Formula, Space group, System, Theory, Result
RbKBr2F2, Cmcm, -1.5% biaxial strain in the (100) plane, PBEsol+D3(BJ), "energy relative to the unstrained cell 2.723 meV/atom; mean in-plane stress, positive in tension -1.288 GPa"
rhombohedral AuCuF6, R-3, [0001]–[11-20] shear strain: +3%, GGA-PBEsol, energy relative to the unstrained cell 0.991 meV/atom; shear stress 0.770 GPa
orthorhombic Ti2In, Cmcm, -0.75% equibiaxial strain in (001), PET-OMat-S (machine-learned potential), "energy relative to the unstrained cell 1.276 meV/atom; mean in-plane stress, positive in tension -1.508 GPa"
monoclinic SrZn2F6, C2/m, -2.4% equibiaxial strain in (001), r²SCAN, "energy relative to the unstrained cell 5.037 meV/atom; mean in-plane stress, positive in tension -2.333 GPa"